Computed values

* Bi16RhGe16Te47 (space group P1, no. 1): r2SCAN+rVV10 crystal density 6.61 g cm⁻³, energy relative to competing phases 39 meV/atom, E_coh 3.03 eV per atom, DOS at E_F 0.13 per eV per atom
* ScSnTe3 (space group P2_1/m, no. 11): r2SCAN+rVV10 crystal density 5.73 g cm⁻³, energy relative to competing phases 49 meV/atom, E_coh 3.83 eV per atom, DOS at E_F 0.36 per eV per atom
* Cr2B (space group Fddd, no. 70), without spin polarization: r²SCAN crystal density 6.88 g cm⁻³, E_coh 4.61 eV per atom, DOS at E_F 0.827 per eV per atom [experiment: Cr2B (orthorhombic, Fddd): density 6.53 g/cm³ (calculated from lattice constants)]
* Ba4YCuW2O12 (space group R-3m, no. 166): r²SCAN crystal density 7.27 g cm⁻³, energy relative to competing phases 33 meV/atom, E_coh 6.18 eV per atom
* BiInSe (space group Pnma, no. 62): r2SCAN+rVV10 crystal density 7.27 g cm⁻³, energy relative to competing phases -17 meV/atom, E_coh 3.08 eV per atom
* Hf16Al24C32Cl (space group P3m1, no. 156), without spin polarization: r²SCAN crystal density 7.20 g cm⁻³, E_coh 6.47 eV per atom, DOS at E_F 0.101 per eV per atom
* Ba4ZrTi3O12 (space group I4mm): r²SCAN crystal density 6.06 g cm⁻³, energy relative to competing phases 7 meV/atom, E_coh 6.55 eV per atom
* EuRh2B2N (space group I4/mmm, no. 139): r²SCAN crystal density 8.85 g cm⁻³, energy relative to competing phases -12 meV/atom, E_coh 5.98 eV per atom, DOS at E_F 0.57 per eV per atom
* NiGaSn (space group I4/mmm, no. 139): r²SCAN crystal density 7.82 g cm⁻³, energy relative to competing phases 88 meV/atom, E_coh 3.78 eV per atom, DOS at E_F 0.32 per eV per atom
* AgNb31N32 (space group Pm-3m, no. 221): r²SCAN crystal density 8.27 g cm⁻³, energy relative to competing phases 264 meV/atom, E_coh 6.58 eV per atom, DOS at E_F 0.48 per eV per atom
* NiIr2 (space group Immm, no. 71): r²SCAN crystal density 18.81 g cm⁻³, energy relative to competing phases 7 meV/atom, E_coh 6.31 eV per atom, DOS at E_F 1.02 per eV per atom
* Ti3Cu4Ga4 (space group Immm, no. 71): r²SCAN crystal density 7.06 g cm⁻³, energy relative to competing phases 65 meV/atom, E_coh 4.01 eV per atom, DOS at E_F 0.35 per eV per atom
* SrNb8O14 (space group Pbam, no. 55): r²SCAN crystal density 6.19 g cm⁻³, energy relative to competing phases -29 meV/atom, E_coh 6.81 eV per atom
* ScSnH (space group P-6m2, no. 187): r²SCAN crystal density 5.60 g cm⁻³, energy relative to competing phases -4 meV/atom, E_coh 3.82 eV per atom, DOS at E_F 0.22 per eV per atom
* PrZn (space group P6_3/mmc, no. 194): r2SCAN+rVV10 crystal density 6.78 g cm⁻³, DOS at E_F 0.547 per eV per atom
* La3NdGa4O12 (space group Pm): HSE06 crystal density 7.30 g cm⁻³, energy relative to competing phases 22 meV/atom
* Mg5In2 (space group Ibam, no. 72): r²SCAN crystal density 3.64 g cm⁻³, energy relative to competing phases -1 meV/atom, E_coh 2.03 eV per atom, DOS at E_F 0.35 per eV per atom
* Pb31VSe32 (space group Pm-3m): LDA crystal density 8.57 g cm⁻³, energy relative to competing phases 30 meV/atom, DOS at E_F 0.19 per eV per atom
* hexagonal Mn3Ge (space group P6_3/mmc, no. 194): r²SCAN crystal density 7.22 g cm⁻³, energy relative to competing phases 36 meV/atom, E_coh 3.51 eV per atom, DOS at E_F 0.59 per eV per atom
* defect chalcopyrite ZnGa2S4 (space group I-4): r²SCAN crystal density 3.77 g cm⁻³, energy relative to competing phases -30 meV/atom, E_coh 3.60 eV per atom [experiment: density 3.8 g/cm³ (thiogallate)]
* BaGa (space group R-3m): vdW-DF-cx crystal density 4.60 g cm⁻³, energy relative to competing phases 42 meV/atom, DOS at E_F 0.43 per eV per atom
* AgAlGeSe4 (space group I-4, no. 82): r2SCAN+rVV10 crystal density 5.00 g cm⁻³, energy relative to competing phases -8 meV/atom, E_coh 3.66 eV per atom
* CsLa2CuSe4 (space group Cmcm, no. 63): r2SCAN+rVV10 crystal density 5.47 g cm⁻³, energy relative to competing phases -14 meV/atom, E_coh 4.85 eV per atom
* Rb3TaO4 (space group I-42m, no. 121): r²SCAN crystal density 4.60 g cm⁻³, energy relative to competing phases 39 meV/atom, E_coh 5.07 eV per atom